compound & symmetry & functional & remark & intrinsic c-axis conductivity per unit relaxation time (σc/τ) at T = 900 K [×10¹⁸ per Ω m s] \\
\hline
Ba₃SbBO₃ & P6₃/mmc, hexagonal & r2SCAN + spin-orbit coupling & - & 0.00033 \\
CaSb₂Te₄ & R-3m, rhombohedral & r2SCAN + spin-orbit coupling & The undoped crystal's own electrons and holes change the coefficient by 10 μV/K or more up to 10¹⁸ per cm³ at 600 K and up to 10¹⁹ at 900 K, and the second set's often at heavier doping and lower temperature too. Those values, of which some even have their sign reversed, hang on the gap, and on giving electrons and holes the same relaxation time. r2SCAN usually makes a gap too narrow. HSE06 gives these bands a gap of 0.53 eV & 0.11 \\